Simulation summary

Task: estimate the PBE0-D3(BJ)/SMD//B3LYP-D4 result for the aqueous cleavage of the Si-N bond of Si(NHSiH3)2F-NHSiH3 (a cluster model of silicon nitride) by acetic acid (3 further explicit waters, etchant at 1 mol/L, associative path) (remark: this method missed its lab check).
Answer: ΔG(separated reactants → reactant complex) at 25 °C 24.7 kJ/mol, Gibbs free energy of the first transition state (Si-O bond formation) relative to the separated reactants at 25 °C 54.8 kJ/mol, Gibbs free energy change for forming the intermediate adduct from the separated reactants at 25 °C 26.5 kJ/mol, Gibbs energy of the Si–N cleavage transition state (TS2) at 25 °C measured from the reactants at infinite separation 48.3 kJ/mol and Gibbs free energy of the product complex relative to the separated reactants at 25 °C -4.7 kJ/mol

Task: estimate the ωB97M-V/SMD//B3LYP-D4 result for W–O bond cleavage in WO2(OH)-OWO2OH (a cluster model of WO3) by F⁻ in aqueous solution (3 additional explicit waters, etchant concentration 1 mol/L, via initial coordination of the entering group to the metal) (remark: this method missed its lab check; includes the metal's uptake of water; the metal may hold too few waters; forms with a further bridge, which can be much lower, were left out).
Answer: ΔG(separated reactants → reactant complex) at 25 °C -46.4 kJ/mol, Gibbs free energy of the first transition state (W-F bond formation) relative to the separated reactants at 25 °C -37.4 kJ/mol, ΔG of the intermediate vs. separated reactants (bond intact, new ligand other than H2O on the metal, 25 °C) -75.3 kJ/mol and Gibbs free energy of the product complex relative to the separated reactants at 25 °C -49.2 kJ/mol